DFT results

2H-aluminum nitride, Sc on the Al site paired with an Al vacancy, total magnetic moment 1 μB for q = -2 and 0 μB for q = -3, metastable configuration at q = -2 / HISS (remark: such values missed their lab check) / luminescence band width at 0 K for capture of an electron by the defect with charge -2: 0.57 eV / FWHM at 0 K of the luminescence from hole capture by a centre of charge -3: 0.56 eV
rutile GeO2 in P42/mnm, vacancy of O, net spin 1 μB at charge +1 and 0 μB at charge 0 / HISS (remark: one charge is never the lowest (negative U); such values missed their lab check) / FWHM at 0 K of the luminescence from hole capture by a centre of charge 0: 0.65 eV
zinc-blende ZnSe in F-43m, Pb on Zn's site, net spin 0 μB at charge +2 and 1 μB at charge +1 / r2SCAN (remark: such values missed their lab check) / luminescence band width at 0 K for capture of an electron by the defect with charge +2: 0.21 eV
HfZrO4 in Pc, S on O's site, on the O site with 2 Hf + 2 Zr neighbours at a mean 2.19 Å, net spin 1 μB at charge +5 and 0 μB at charge +4, in a metastable form at charge +5 / DD-r2SCAN (remark: it has rearranged away from the named sites; one charge is never the lowest (negative U); an unsure charge correction; a lower structure may be missing; such values missed their lab check) / luminescence band width at 0 K for capture of an electron by the defect with charge +5: 0.55 eV
β-Si3N4 in P63/m, O on N's site next to interstitial H, on the N site with 3 Si neighbours at a mean 1.73 Å, net spin 1 μB at charge -1 and 0 μB at charge -2, in a metastable form at charge -2 / DD-r2SCAN (remark: one charge is never the lowest (negative U); a lower electronic state was found; the pair isn't bound at some charges; such values missed their lab check) / FWHM at 0 K of the luminescence from hole capture by a centre of charge -2: 0.83 eV
m-zirconia, C on the O site, at the O site with 3 Zr neighbors (average distance 2.09 Å), spin moment 1 μB in the +5 charge state and 0 μB in the +4 charge state, with the +4 charge state in a metastable structure / HSE06 (remark: it has rearranged away from the named sites; one charge is never the lowest (negative U); the host also self-traps holes; such values missed their lab check) / FWHM at 0 K of the luminescence from hole capture by a centre of charge +4: 0.65 eV
cubic diamond (carbon), Ge at a substitutional site paired with Mg at a substitutional site, net spin moment: 0 μB for charge 0, 1 μB for charge -1 / DD-r2SCAN (remark: it has rearranged away from the named sites; such values missed their lab check) / FWHM at 0 K of the luminescence from hole capture by a centre of charge -1: 0.51 eV
alpha-quartz silica in #154, C on the O site paired with a K interstitial, total magnetic moment 2 μB for q = +1 and 1 μB for q = 0, metastable configuration at q = 0 / DD-r2SCAN (remark: such values missed their lab check) / luminescence band width at 0 K for capture of an electron by the defect with charge +1: 0.58 eV / FWHM at 0 K of the luminescence from hole capture by a centre of charge 0: 0.62 eV
ZB gallium arsenide, N on the As site paired with an As vacancy, net spin moment: 0 μB for charge +1, 1 μB for charge 0 / DD-r2SCAN (remark: one charge is never the lowest (negative U); such values missed their lab check) / FWHM at 0 K of the luminescence from hole capture by a centre of charge 0: 0.16 eV
sinoite (disilicon dinitride oxide), Ni on the Si site, net spin moment: 4 μB for charge 0, 3 μB for charge -1 / DD-r2SCAN (remark: the spin is unsure; such values missed their lab check) / luminescence band width at 0 K for capture of an electron by the defect with charge 0: 0.66 eV / FWHM at 0 K of the luminescence from hole capture by a centre of charge -1: 0.60 eV
sapphire (alumina), Sc on the Al site, net spin moment: 0 μB for charge 0, 1 μB for charge -1 / DD-r2SCAN (remark: such values missed their lab check) / FWHM at 0 K of the luminescence from hole capture by a centre of charge -1: 0.77 eV
monoclinic hafnium oxide, Ca on the Hf site paired with a F interstitial, total magnetic moment 1 μB for q = -2 and 0 μB for q = -3, metastable configuration at q = -3 / HSE06 (remark: one charge is never the lowest (negative U); the host also self-traps holes; such values missed their lab check) / FWHM at 0 K of the luminescence from hole capture by a centre of charge -3: 0.52 eV
MgO in Fm-3m, Cu on Mg's site, net spin 1 μB at charge 0 and 0 μB at charge -1 / HISS (remark: such values missed their lab check) / luminescence band width at 0 K for capture of an electron by the defect with charge 0: 0.78 eV / FWHM at 0 K of the luminescence from hole capture by a centre of charge -1: 0.74 eV
silicon-I, Ge at a substitutional site paired with a C interstitial, net spin moment: 0 μB for charge 0, 1 μB for charge -1 / HSE06 (remark: such values missed their lab check) / FWHM at 0 K of the luminescence from hole capture by a centre of charge -1: 0.15 eV
diamond-cubic germanium, P at a substitutional site paired with P at a substitutional site, net spin moment: 1 μB for charge +1, 0 μB for charge 0 / r2SCAN (remark: the pair isn't bound at some charges; such values missed their lab check) / luminescence band width at 0 K for capture of an electron by the defect with charge +1: 0.07 eV
cubic yttrium oxide, Ti on the Y site, Y site surrounded by 6 O atoms averaging 2.28 Å away, m_tot(q = +1) = 0 μB, m_tot(q = 0) = 1 μB / HISS (remark: the host also self-traps holes; such values missed their lab check) / FWHM at 0 K of the luminescence from hole capture by a centre of charge 0: 0.67 eV
zinc-blende gallium phosphide, Sb on the Ga site, net spin moment: 1 μB for charge +1, 0 μB for charge 0 / r2SCAN (remark: such values missed their lab check) / luminescence band width at 0 K for capture of an electron by the defect with charge +1: 0.11 eV / FWHM at 0 K of the luminescence from hole capture by a centre of charge 0: 0.15 eV
rutile (titanium dioxide), Pt on the Ti site, net spin moment: 1 μB for charge +1, 0 μB for charge 0 / HSE06 (remark: depends on the cell's size; such values missed their lab check) / luminescence band width at 0 K for capture of an electron by the defect with charge +1: 0.50 eV
rhombohedral perovskite lanthanum aluminate, vanadium on the Al site, net spin moment: 1 μB for charge +1, 2 μB for charge 0 / HISS (remark: such values missed their lab check) / luminescence band width at 0 K for capture of an electron by the defect with charge +1: 0.59 eV
4H-silicon carbide, P on the C site paired with a C vacancy, at two h-type C lattice sites, spin moment 1 μB in the 0 charge state and 0 μB in the -1 charge state / HISS (remark: one charge is never the lowest (negative U); such values missed their lab check) / FWHM at 0 K of the luminescence from hole capture by a centre of charge -1: 0.30 eV
zinc-blende indium phosphide, Cr on the In site, net spin moment: 2 μB for charge +1, 3 μB for charge 0 / r2SCAN (remark: may be a broken-symmetry spin state; such values missed their lab check) / luminescence band width at 0 K for capture of an electron by the defect with charge +1: 0.15 eV
rutile tin dioxide in #136, Ca on the Sn site, net spin moment: 2 μB for charge 0, 1 μB for charge -1 / HISS (remark: such values missed their lab check) / luminescence band width at 0 K for capture of an electron by the defect with charge 0: 0.55 eV
β-gallium oxide in #12, Sb on the Ga site, Ga site surrounded by 6 O atoms averaging 2.00 Å away, m_tot(q = +1) = 1 μB, m_tot(q = 0) = 0 μB / DD-r2SCAN (remark: one charge is never the lowest (negative U); the host also self-traps holes; such values missed their lab check) / FWHM at 0 K of the luminescence from hole capture by a centre of charge 0: 0.58 eV
wurtzite GaN in P63mc, As on N's site next to interstitial N, net spin 0 μB at charge +1 and 1 μB at charge 0, in a metastable form at charge +1 / HISS (remark: the pair isn't bound at some charges; such values missed their lab check) / luminescence band width at 0 K for capture of an electron by the defect with charge +1: 0.42 eV / FWHM at 0 K of the luminescence from hole capture by a centre of charge 0: 0.40 eV